Simulation summary

compound  space group  case  theory  remark  result
SnGe3S6SeTe  R3m, No. 160  -  PET-OMat-S (machine-learned potential)  -  volume 22.6 Å³/atom
Hf3VS2Se6  Cm, No. 8  neutral S-site vacancy (next to 1 Hf and 2 V), 36-atom supercell  r2SCAN+D3(BJ)  -  mean outward shift of the defect site's first shell of neighbours 0.446 Å; largest shift of a host atom 0.472 Å
rhombohedral Bi2Te3  -  substitutional S impurity at the Te site (3-fold site), substitution level 1/21  r2SCAN+D3(BJ)  doubtful: the k-mesh, or the interpolation on it, may be too coarse  lattice constant c 31.57 Å; change in volume per atom -1.058 %
MgCd4Hg3S8  P3m1, No. 156  neutral Hg-on-Cd antisite defect (site 4 of 4), 48-atom supercell, referenced to the pure elements  SCAN  doubtful: it includes the strain energy of another functional's geometry  defect formation energy 1.24 eV
Ca2Pb2TeS3  I4/mmm, No. 139  -  DFT (r2SCAN)  -  mean electron mass 0.19 m_e
HgZn4S2Te3  Cm, No. 8  -  PET-OMat-S (machine-learned potential)  without LO-TO splitting  top optical phonon 284 cm-1
ordered Ge0.25Si0.75  P31m, No. 157  -  DFT (r2SCAN)  -  calculated widest gap near the Fermi level 0.618 eV; calculated gap between filled and empty levels 0.618 eV
Ti2NbAl5  I4/mmm, No. 139  (100)-oriented surface, slab thickness = 5.9 Å  hybrid DFT (HSE06)  doubtful: it includes the strain energy of another functional's geometry  surface energy 1.88 J/m2
ZrCu2In  -  (110) film, about 9 Å thick  DFT-LDA  doubtful  work function 4.45 eV
CoPtNi6  P-6m2, No. 187  neutral H interstitial, 24-atom supercell  PBEsol+DMFT  -  largest lasting moment of a d shell in the paramagnet 1.539 μB; largest instantaneous moment of a d shell 1.858 μB
HfNi2Si2  P4/nmm, No. 129  (100)-oriented surface, slab thickness = 3.7 Å  vdW-DF2  -  work function 4.69 eV
Ni3Cu4  R3m, No. 160  substitutional Ag impurity at the Cu site (site 1 of 4), doped with 6.25% silver  DFT (r2SCAN)  -  density of states within about 0.4 eV of the Fermi level 0.708 states/eV per atom; spin polarisation near the Fermi level -52.32 %; net spin moment of the cell 7.284 μB; largest spin moment on one atom 0.767 μB
MoWCo3Pt4  Cm  -  PBEsol+SOC  -  net moment 0.30 μB/atom
ScIn2AlN4  Pm, No. 6  -  WC  doubtful: it includes the strain energy of another functional's geometry  energy of formation -0.77 eV/atom
Sc3AsS2  P-3m1, No. 164  -  DFT-LDA  doubtful: it includes the strain energy of another functional's geometry  energy of formation -1.97 eV/atom
Nb2Ti3C5  C2/m, No. 12  (100)-oriented surface, slab thickness = 8.9 Å  v2-sregTM  -  work function 3.98 eV